DFT results

When a loss peak (mostly the O-H stretch of weakly hydrogen-bonded OH bonded to Si) in the infrared difference spectrum (after less before, reacting groups only, field normal to the surface, 20 cm-1 line width) of the step O-Ru(C5H5)* + H2O + H2O → O-Ru(OH)* + CpH + H2O (earlier: RuCp2 binds at O-H and loses Cp as CpH) on α-cristobalite SiO2(101) surface with 4.9 single silanol groups per nm² (in-plane cell area of 1.6 nm²) is calculated with r²SCAN+rVV10 (remark: such values missed their lab check in r2SCAN+rVV10; the product may have lower forms), the harmonic vibrational wavenumber ν̃ is 3683 cm-1.
We ran r²SCAN with HSE06 band edges on a Mo_Zn center in Zn4SeS3 in P-43m, cubic (chemically ordered alloy) (remark: such peaks were too low in GaN) and found that its peak emission energy E_em for electron capture at charge +2 (if radiative) is 1.43 eV.
We ran HSE06 on r²SCAN geometries on Cd on Zn's site at the threading screw (c-type) dislocation in ZnO in P63mc, hexagonal (b = [0001], line direction [0001], lowest-energy core found, one defect every 10.4 Å along the line) (remark: the same calculation in r2SCAN missed its lab check in Si) and found that its dislocation binding energy of the defect with charge 0, positive if attractive is 1.14 eV.
When Ga_Hf–H_i in ZrHfO4 in Pc, monoclinic (ferroelectric orthorhombic phase with alternating (001) planes of Hf and Zr, q = -1, S = 1/2, near-C1 symmetry) is calculated with r²SCAN on HSE06 geometries (remark: this charge is never the stable one), the N↑ − N↓ summed over all Ga atoms is 0.31 electrons, the N↑ − N↓ summed over all H atoms is 0.23 electrons, the N↑ − N↓ summed over all Hf atoms is 0.03 electrons, the N↑ − N↓ summed over all O atoms is 0.39 electrons and the N↑ − N↓ summed over all Zr atoms is 0.06 electrons.
We ran RPBE//rev-vdW-DF2 on HCOOH* → HCOO* + H* on Ir(111) precovered with 7.8 Cl/nm² (in-plane cell area 1.03 nm²) (remark: the search may have missed a lower arrangement of the layer; it binds differently on the clean surface) and found that its change in transition-state energy from the clean surface, with both energies relative to the gas is 1.61 eV.
When the recoil ejection of GeCl from the surface of Si0.5Ge0.5(100)-(2×1), with one H on each dimer atom, then modified (H replaced by Cl: 6.5 per nm²) (kick along the outward normal to the group GeCl as a whole, which has 2 Ge-Ge and 1 Ge-Si bonds to the surface and whose Ge lies 2.05 Å below the highest atom, 1.22 nm² cell at 0 K, one trajectory after a recoil of 7.012 eV) is calculated with r²SCAN molecular dynamics, the z(15.48 fs) − z(0) for GeCl is 0.54 Å, the z(31.79 fs) − z(0) for GeCl is 1.04 Å, the z(50.4 fs) − z(0) for GeCl is 1.51 Å, the z(76.49 fs) − z(0) for GeCl is 2.06 Å, the z(100.34 fs) − z(0) for GeCl is 2.50 Å and the z(132.13 fs) − z(0) for GeCl is 3.01 Å.
We ran rev-vdW-DF2 on a bilayer of GaSe-type GaInS2 (S-In-Ga-S from the bottom) on ZrS2 in AbC BaaB stacking (registry given bottom first, anions in caps, strained to a shared lattice constant a) (remark: not checked against measurements) and found that its energy relative to AbC AccA stacking is 14.03 meV per unit cell, its interlayer spacing d (between the facing atomic planes) is 3.035 Å, its electrostatic potential step Δφ across the slab (vacuum above minus below) is 331.5 mV, its interlayer shear mode of rigid layers is 13.4 cm-1 and its rigid-layer compressional mode frequency is 32.8 cm-1.
We ran optB88-vdW//rev-vdW-DF2 on the reaction Ti(CH3)2(Cp)* → Ti(CH3)(Cp)* + CH3* on Si/Ti-terminated C54-TiSi2(131) (axes a < b < c) (remark: this method puts whole depositions too far uphill) and found that its ΔE_r (each adsorbed species calculated separately) is -0.48 eV.
When interstitial O near the interface of SiO2 on the polar faces of 4H-SiC (0.6 Å into the amorphous SiO2 from interface 2, the C face, (000-1), of 4H-SiC against SiO2, bonded to 2 Si at charge 0, bonded to 2 Si at charge -2) is calculated with hybrid DFT (HSE06) (remark: one site in one model; includes a wider rearrangement of the stack; its rebonding leaves an atom further out short of a bond; the defect moves or rebonds away from this site; not converged with the cell's size; this method missed its lab check), the E_t − E_v (0/-2), 4H-SiC is 2.79 eV, the 0/-2 transition level below the CBM of 4H-SiC is 0.34 eV, the ε(0/-2) − E_VBM, a-SiO2 is 5.02 eV and the conduction band minimum of amorphous SiO2 minus the (0/-2) charge transition level is 2.45 eV.
When an N vacancy near the interface of pseudomorphic Al0.5Ga0.5N on GaN(0001) (1.5 Å into the Al0.5Ga0.5N from interface 2, the N face, (000-1), of GaN against Al0.5Ga0.5N, at a site bonded to 2 Al + 2 Ga) is calculated with HISS (remark: one site in one model; a metastable level in HSE06; the same calculation in HSE06 missed its lab check), the E_t − E_v (+3/+2), GaN is 0.87 eV and the E_t − E_v (+2/+1), GaN is 0.82 eV.
We ran DFT (r2SCAN) on a Zn atom (bonded to 4 O; 3.28 Å from the defect) at an O vacancy holding two H (charge 0; as two H on metals; the missing O was bonded to 2 In, 1 Ga and 1 Zn; nearest metals In at 2.0 Å, Ga at 2.3 Å, Zn at 2.6 Å, In at 2.6 Å and Zn at 3.5 Å) in amorphous InGaZnO4 of low density (4.75 g/cm³) (remark: such values missed their lab check; a learned potential made the glass; includes a lasting rearrangement of the glass) and found that its ⁶⁷Zn NQCC (C_Q) is -18.0 MHz and its η (EFG) is 0.79.
When interfacial Zn at coincident W(001)/TiN(001) (0.80 nm² of interface per solute atom, surface cell ratio 8:9, relative rotation 45°, residual TiN strain -0.2% / -0.2%) is calculated with DFT-PBEsol (remark: not checked against measurements; an idealized interface, with no sites tried inside the TiN), the minimum segregation energy over all sites, relative to a substitutional site in bulk W (negative if bound) is -1.81 eV.
We ran DFT (r2SCAN) on chlorine diffusion along the CSL heterointerface of Cu(111) and Ru(0001) (13:12 surface cells in registry, relative rotation 16.1°, ruthenium strained by -2.7% and -2.7%) (remark: this method missed its lab check; an idealized interface) and found that its diffusion barrier of the Cl_CuV_Cu pair along [-101] is 1.56 eV, its diffusion barrier of the Cl_CuV_Cu pair along [1-21] is 1.56 eV, its chlorine interstitial or interstitialcy migration barrier in the [-101] direction is 1.07 eV and its chlorine interstitial or interstitialcy migration barrier in the [1-21] direction is 1.07 eV.
We ran DFT (r2SCAN) on a Ca_Nb center in Nb4N3 in I4/mmm, tetragonal (energetically preferred site among the inequivalent ones) and found that its net Bader charge of calcium is 1.29 e, its Ca magnetic moment is 0 μ_B, its V_rel is 4.7 Å3 and its minimum Ca-N distance is 2.28 Å.
We ran optB88-vdW//rev-vdW-DF2 on CH3OH* → CH2OH* + H* on Ru(0001) precovered with 5.9 O/nm² (in-plane cell area 1.02 nm²) (remark: the same calculation in rev-vdW-DF2 missed its lab check on clean surfaces' barriers; the barrier may be too high, as the path starts above the reactants' lowest state) and found that its activation energy (E_a) relative to the adsorbed reactant state is 1.17 eV, its activation energy of the reverse reaction from the separately adsorbed products is 0.54 eV and its change in transition-state energy from the clean surface, with both energies relative to the gas is 0.10 eV.
When NH3 on the (321) surface of molybdenum precovered with 14.4 NH species per nm² (in-plane cell area 1.11 nm²) is calculated with r²SCAN+rVV10//rev-vdW-DF2 (remark: the same calculation in rev-vdW-DF2 missed its lab check on clean surfaces; the search may have missed a lower arrangement of the layer), the adsorption energy (negative values indicate binding) is -0.80 eV and the ΔΔE_ads vs. clean surface (positive = weaker binding) is 0.50 eV.